{"compound": "monoclinic AlIn3O6 (aluminum indium oxide)", "space_group": "No. 6", "method": "DFT-PBEsol", "density [g/cm³]": 6.389, "mean distance to the nearest neighbour [Å]": 2.022, "lattice constant a [Å]": 6.364, "lattice constant b [Å]": 3.159, "lattice constant c [Å]": 6.400, "β of the conventional cell [°]": 109.2}